Simulation summary

| Compound | Symmetry | System | Theory | Remark | Result |
|---|---|---|---|---|---|
| Cd₂OS | P3m1 | N(O), x_N = 11.1% | r2SCAN | - | lattice constant a 3.827 Å; lattice constant c 6.437 Å; mean distance from the doped site to its 4 nearest neighbours 2.186 Å; change in volume per atom -0.354 % |
| Hf₂VN₃ | P3̄m1 | - | r2SCAN | doubtful | lattice constant a 3.150 Å; lattice constant c 7.461 Å; density 11.65 g/cm³; mean distance to the nearest neighbour 2.185 Å; shortest distance between two atoms 2.157 Å |
| TaReSi | P31m | Ti substituting for Ta, 1 in 9 | r2SCAN | - | lattice constant a 6.809 Å; lattice constant c 3.291 Å; mean distance from the doped site to its 11 nearest neighbours 2.776 Å; change in volume per atom -0.295 % |
| Zr₂Pt₉Sn | P4/mmm | Co(Pt) (site 2 of 4), site fraction 1/18 | r2SCAN | - | lattice constant a 4.008 Å; lattice constant c 12.06 Å; mean distance from the doped site to its 12 nearest neighbours 2.811 Å; change in volume per atom -0.871 % |
| IrRh | Pmmn | - | r2SCAN | - | lattice constant a 2.699 Å; lattice constant b 3.823 Å; lattice constant c 5.406 Å; density 17.57 g/cm³; mean distance to the nearest neighbour 2.691 Å; shortest distance between two atoms 2.691 Å |
| Pt7Cu5 | C2/m | - | r2SCAN | - | lattice constant a 4.655 Å; lattice constant b 8.128 Å; lattice constant c 8.962 Å; density 16.76 g/cm³; mean distance to the nearest neighbour 2.658 Å; β of the conventional cell 100.3 ° |
| IrPt6Pd | P4/mmm | - | r2SCAN | - | lattice constant a 3.935 Å; lattice constant c 7.822 Å |
| Rb₄AuBr₂Cl | P2/m | - | r2SCAN | - | lattice constant a 8.395 Å; lattice constant b 4.839 Å; lattice constant c 8.419 Å; density 3.778 g/cm³; mean distance to the nearest neighbour 3.401 Å; β of the conventional cell 109.4 ° |
| YTaN₂O | Ima2 | - | PBEsol | - | lattice constant a 7.770 Å; lattice constant b 5.586 Å; lattice constant c 5.638 Å; density 8.519 g/cm³; mean distance to the nearest neighbour 2.072 Å; mean distance from Y to its 5 nearest neighbours 2.349 Å |
| SbTe | P-3m1 | Mn substituting for Sb (site 1 of 3), 1 in 18 | r2SCAN+D3(BJ) | - | lattice constant a 4.267 Å; lattice constant c 24.05 Å; mean distance from the doped site to its 6 nearest neighbours 2.928 Å; change in volume per atom -1.269 % |
| AgNCO | R3̄ | In(Ag), site fraction 1/6 | HSE06 | - | lattice constant a 16.93 Å; lattice constant c 5.826 Å; mean distance from the doped site to its 2 nearest neighbours 2.556 Å; change in volume per atom 11.92 % |
| Ag₂Ga₂Se₃Te | C2 | Ge(Ga), site fraction 1/8 | r2SCAN | - | lattice constant a 12.82 Å; lattice constant b 6.065 Å; lattice constant c 6.166 Å; mean distance from the doped site to its 4 nearest neighbours 2.583 Å; change in volume per atom 1.019 % |